Calculated properties

ZnPtIrSc (No. 216); r²SCAN; average QTAIM atomic volume of Sc: 9.0 Å3; average QTAIM atomic volume of Ir: 20.7 Å3; average QTAIM atomic volume of Pt: 20.5 Å3; average QTAIM atomic volume of Zn: 11.0 Å3
Sc₅Sb₄As (No. 139); r²SCAN; average QTAIM atomic volume of Sc: 12.1 Å3; average QTAIM atomic volume of Sb: 37.7 Å3; average QTAIM atomic volume of As: 33.7 Å3
NiMnSb₆ (No. 12); r²SCAN; average QTAIM atomic volume of Mn: 13.8 Å3; average QTAIM atomic volume of Ni: 14.4 Å3; average QTAIM atomic volume of Sb: 29.1 Å3
CdAl2TeO6 (C2/c); r²SCAN; average QTAIM atomic volume of Cd: 14.1 Å3; average QTAIM atomic volume of Al: 3.6 Å3; average QTAIM atomic volume of Te: 15.5 Å3; average QTAIM atomic volume of O: 15.0 Å3
La2MgAu4Sn3 (P-4m2); r²SCAN; average QTAIM atomic volume of La: 24.3 Å3; average QTAIM atomic volume of Mg: 6.9 Å3; average QTAIM atomic volume of Au: 28.6 Å3; average QTAIM atomic volume of Sn: 23.0 Å3
Cu₂VO₇As (No. 8); r2SCAN+U; average QTAIM atomic volume of Cu: 10.2 Å3; average QTAIM atomic volume of V: 7.3 Å3; average QTAIM atomic volume of As: 7.4 Å3; average QTAIM atomic volume of O: 14.5 Å3
K2La(NO3)5·2H2O (Fdd2); r²SCAN; average QTAIM atomic volume of K: 20.5 Å3; average QTAIM atomic volume of La: 17.3 Å3; average QTAIM atomic volume of N: 5.8 Å3; average QTAIM atomic volume of H: 1.9 Å3; average QTAIM atomic volume of O: 15.6 Å3
Fe2Rh5Al (Pbam); r²SCAN; average QTAIM atomic volume of Fe: 10.0 Å3; average QTAIM atomic volume of Rh: 16.6 Å3; average QTAIM atomic volume of Al: 4.9 Å3
Cr₃Hf₂Si₄ (No. 14); r²SCAN; average QTAIM atomic volume of Hf: 13.5 Å3; average QTAIM atomic volume of Cr: 11.2 Å3; average QTAIM atomic volume of Si: 16.8 Å3
SrSO4 (I41/a); r²SCAN; average QTAIM atomic volume of Sr: 16.6 Å3; average QTAIM atomic volume of S: 3.3 Å3; average QTAIM atomic volume of O: 14.2 Å3
Nb3V8Ru (R3m); r²SCAN; average QTAIM atomic volume of Nb: 16.5 Å3; average QTAIM atomic volume of V: 13.1 Å3; average QTAIM atomic volume of Ru: 21.5 Å3
Sr2NiPd2 (Immm); r²SCAN; average QTAIM atomic volume of Sr: 19.6 Å3; average QTAIM atomic volume of Ni: 21.5 Å3; average QTAIM atomic volume of Pd: 26.0 Å3
C₁₂H₉BrClN₃O₃ (No. 9); r2SCAN+rVV10; average QTAIM atomic volume of C: 9.3 Å3; average QTAIM atomic volume of H: 5.9 Å3; average QTAIM atomic volume of O: 16.4 Å3; average QTAIM atomic volume of N: 10.9 Å3; average QTAIM atomic volume of Br: 32.3 Å3; average QTAIM atomic volume of Cl: 30.1 Å3
AlZnCuMg₃Y₃ (No. 174); r²SCAN; average QTAIM atomic volume of Y: 18.7 Å3; average QTAIM atomic volume of Mg: 9.2 Å3; average QTAIM atomic volume of Cu: 40.9 Å3; average QTAIM atomic volume of Zn: 37.0 Å3; average QTAIM atomic volume of Al: 41.4 Å3
AuAg₂CsBr₈ (No. 2); r2SCAN+rVV10; average QTAIM atomic volume of Cs: 42.3 Å3; average QTAIM atomic volume of Ag: 22.6 Å3; average QTAIM atomic volume of Au: 21.3 Å3; average QTAIM atomic volume of Br: 33.5 Å3
NiMg₇Si₄O₁₆ (No. 2); r2SCAN+U; average QTAIM atomic volume of Mg: 4.7 Å3; average QTAIM atomic volume of Ni: 9.1 Å3; average QTAIM atomic volume of Si: 2.8 Å3; average QTAIM atomic volume of O: 14.7 Å3